First-principles data

Task: estimate the a mean-field microkinetic model on rev-vdW-DF2 (worse than guessing on published processes) result for the AB-type thermal ALD process for Ir on Ir(111) (A = [Ir(chd)(EtCp)], B = H2O2) (doses: 10 Pa for 2 s then 100 Pa for 10 s, with 5 s purges, chd: 1,3-cyclohexadiene) (remark: this model missed its lab check; the model has no sink for the precursor's carbon, so any that stays limits growth; no sign that the precursor is stable; rests on which adsorbates are assumed to crowd each other; the precursor may go on decomposing, so the real window may end far lower; the film may be impure; near this end, the outcome rests on a by-product's vapour pressure, which is very unsure; near this end, etching may be this functional's error).
Answer: maximum deposition temperature within the ALD window, scanned from 50 to 400 °C 350 °C

Task: estimate the a mean-field microkinetic model on rev-vdW-DF2 (worse than guessing on published processes) result for the CpRu(CO)2Me–purge–O2–purge–H2–purge sequence for thermal ALD of Ru on Ru(0001) (doses: 10 Pa for 2 s then 100 Pa for 10 s then 100 Pa for 10 s, with 5 s purges) (remark: this model missed its lab check; the model has no sink for the precursor's carbon, so any that stays limits growth; no sign that the precursor is stable; rests on which adsorbates are assumed to crowd each other; the precursor may go on decomposing, so the real window may end far lower; the film may be impure).
Answer: maximum deposition temperature within the ALD window, scanned from 50 to 400 °C 400 °C

Q: What does a mean-field microkinetic model on optB88-vdW//rev-vdW-DF2 (worse than guessing on published processes) give for thermal atomic layer deposition of rhodium from [Rh(acac)(cod)] and H2O on the Rh(111) surface (doses: 10 Pa for 2 s then 100 Pa for 10 s, with 5 s purges, acac: acetylacetonate, cod: 1,5-cyclooctadiene) (remark: this model missed its lab check; the model has no sink for the precursor's carbon, so any that stays limits growth; no sign that the precursor is stable; near this end, the cycles swing, perhaps falsely, and their mean is taken)?
A: The maximum deposition temperature within the ALD window, scanned from 50 to 400 °C is 400 °C.